Computed values

| compound | space group | case | method | ΔE relative to the Pm ordered structure (56% unlike pairs) [meV per atom] |
|---|---|---|---|---|
| Zn₂SeTe | No. 6 | ordered, space group Pm, 44% unlike pairs | DFT (PBEsol) | 6.381 |